First-principles data

Si(100)-(2×1), with one Cl on each dimer atom, etch step (*Si)2(*SiCl)SiCl + HCl(g) → (*Si)2SiCl2 + *SiHCl (HCl breaking the Si-Si dimer bond; doped with P; P in place of a subsurface Si, two bonds from the site), 1.18 nm² cell by transition-state theory on RPBE//r2SCAN+rVV10 (remark: r2SCAN+rVV10 missed its lab check on barriers; a state is metallic, and so sensitive to the k-mesh; for very heavy doping, and the dopant's effect is uncertain by about 0.1 eV) => log10 of the reaction rate per free site in s⁻¹ from the gas phase at 1 Torr and 25 °C -35.0, log10 of the reaction rate per free site in s⁻¹ from the gas phase at 1 Torr and 250 °C -18.7, log10 of the reaction rate per free site in s⁻¹ from the gas phase at 1 Torr and 600 °C -9.9
hydrogen-passivated Si0.5Ge0.5(100)-2×1 surface with a single H bonded to every dimer atom, etch step (*GeH)(*Si)2SiH + H2O(g) → (*GeH)(*Si)SiH(OH) + *SiH (H2O breaking the Si-Si back bond), Si site with initial bond lengths Si–H 1.49 Å, Si–Si 2.35 and 2.36 Å, Si–Ge 2.46 Å, cleavage of the 2.36 Å bond, 1.22 nm² surface cell by transition-state theory on HSE06-D3(BJ)//r2SCAN+rVV10 (remark: r2SCAN+rVV10 missed its lab check on barriers; one random arrangement of the alloy) => log10 of the reaction rate per free site in s⁻¹ from the gas phase at 1 Torr and 25 °C -19.7, log10 of the reaction rate per free site in s⁻¹ from the gas phase at 1 Torr and 250 °C -10.2, log10 of the reaction rate per free site in s⁻¹ from the gas phase at 1 Torr and 600 °C -5.1, log10 of the rate constant in s⁻¹ for reaction from the adsorbed state at 25 °C -14.1, log10 of the rate constant in s⁻¹ for reaction from the adsorbed state at 250 °C -3.6
α-cristobalite SiO2(101) surface with 4.9 single silanol groups/nm², reaction O-SiHMe2* + H → O-SiHMe(CH2)* + H2 (hydrogen abstraction by a radical; following O-H* + SiH2Me2 → O-SiHMe2* + H2; the grafted Si is bonded to one O of the surface), in-plane supercell area of 1.63 nm² by transition-state theory on HSE06-D3(BJ)//r2SCAN+rVV10 (remark: not checked against measurements) => log10 of the reaction rate per free site (s⁻¹) from the gas phase at 1 Torr and 100 °C 1.4, log10 of the reaction rate per free site (s⁻¹) from the gas phase at 1 Torr and 200 °C 2.3, log10 of the reaction rate per free site (s⁻¹) from the gas phase at 1 Torr and 300 °C 2.8, log10 of the reaction rate per free site (s⁻¹) from the gas phase at 1 Torr and 400 °C 3.2